Computed values

r2SCAN+rVV10 run on GaUCl6 (C2/m) finished: m_h* at 7° from [101] = 1.6 mₑ, m_h* at 9° from [10−1] = 2.3 mₑ
r²SCAN run on SrZnAsH (P4/nmm) finished: hole effective mass in the ab plane = 0.54 mₑ, m_h* (∥ c) = 26 mₑ
r2SCAN+rVV10 run on FrH4I3 (C2/m) finished: m_h* at 18° from [101] = 0.66 mₑ, hole effective mass along the b axis = 2.2 mₑ, hole effective mass m_h* at 25° from [001] = 12 mₑ
r²SCAN run on RbSbB2O6 (Pmn2_1) finished: hole effective mass along the b axis = 3.0 mₑ, m_h* (∥ c) = 5.2 mₑ, hole effective mass along the a axis = 13 mₑ
r²SCAN run on RbSrZnF6 (Imma) finished: hole effective mass along the a axis = 1.3 mₑ, m_h* (∥ c) = 9.6 mₑ, hole effective mass along the b axis = 12 mₑ
r²SCAN run on Li4BeO3 (Cc) finished: hole effective mass along the b axis = 5.2 mₑ, effective mass of holes at 9° to the bc-plane normal = 6.5 mₑ, hole effective mass m_h* at 9° from [001] = 46 mₑ
r2SCAN+U+rVV10 run on KMnSnCl5 (C2/c) finished: hole effective mass m_h* at 3° from [001] = 0.70 mₑ, hole effective mass along the b axis = 4.5 mₑ, effective mass of holes at 3° to the bc-plane normal = 9.4 mₑ
r2SCAN+rVV10 run on Pb2SeBr2 (R-3m) finished: hole effective mass in the ab plane = 0.53 mₑ, m_h* (∥ c) = 1.0 mₑ